formula	space group	system	functional	remark	result	experimental value
In5RhLa	P4/mmm, no. 123	Pb replacing In (12-fold site), 1 in every 20 substituted	r2SCAN	-	unit-cell edge length a 4.721 Å; unit-cell edge length c 7.665 Å; average distance from the dopant site to its 12 nearest neighbors 3.370 Å; atomic volume change ΔΩ/Ω_0 0.790 %	-
SrCu5	P6/mmm	neutral Sr vacancy, under +3% of biaxial strain in the (0001) plane, 36-atom cell	revPBE+D3(BJ)	-	electronic density of states near the Fermi level (within about 0.4 eV) 0.375 states/eV per atom	-
(110)-oriented B1 LiCl surface	-	3.6 Å thick layer	PBE+D3	-	calculated band gap E_g 5.32 eV	bulk LiCl (rock salt, Fm-3m): band gap = 9.4 eV (mostly low-temperature values)
(010)-oriented Al2GaIn2P5 surface	Cm, no. 8	6.0 Å thick layer	PBEsol	-	E_vac − E_CBM 4.95 eV	-
(110)-oriented Na4H3F surface	P4/mmm, no. 123	4.7 Å thick layer	HSE06@PBE	-	E_vac − E_CBM 0.88 eV	-
In3As2Sb	Pm	neutral Sb-on-In antisite (site 1 of 6), 24-atom cell, from the pure elements	LDA	doubtful: it includes the strain energy of another functional's geometry	defect formation energy 1.21 eV	-
(11-20)-oriented SnGe4C surface	P3m1, no. 156	7.7 Å thick layer	PBEsol	-	mean nearest-neighbour (NN) spacing 2.257 Å; extent of the slab's atomic coordinates along the surface normal 7.167 Å; min. internuclear distance 1.888 Å	-
(100)-oriented Sc4YN5 surface	C2/m, no. 12	18.6 Å thick layer	PBEsol	-	ionization potential 3.84 eV	-
(11-20)-oriented ordered CaSe0.5Te0.5 surface	R3m, no. 160	4.7 Å thick layer	r2SCAN	-	E_surf 0.40 J m-2	-
Sn3SiGe4	P-43m	-	LDA	-	bulk modulus B_0 62 GPa	-
Ga2AlAs3	Imm2	(100) surface, 6.0 Å film	r2SCAN	-	E_surf 0.81 J m-2	-
Zr2Hf2C3N	R-3m, no. 166	Pb replacing Hf, 1 in every 8 substituted	PBEsol	-	substitution energy E_sub 7.60 eV	-
(001)-oriented B20 BeAu surface	-	7.0 Å thick layer	PBEsol	-	E_surf 1.35 J m-2	-
demicheleite-(I) (BiSI)	Pnma, no. 62	(010) surface, 6.2 Å thick layer	PW91	-	ionization potential 5.61 eV	BiSI (Pnma): ionisation energy = 6.1 eV (approximate, BiOI contamination on sample surface)
Zr5C2N3	R-3m	Cl substituting for C, 1 in 8	PBE	-	electronic density of states near the Fermi level (within about 0.4 eV) 0.293 states/eV per atom	-
MnS	R-3m	-	r2SCAN+rVV10	-	largest local magnetic moment (spin contribution) 4.271 μB	MnS (α, Fm-3m): ordered moment = 5 μB (for Mn, 4.2 K)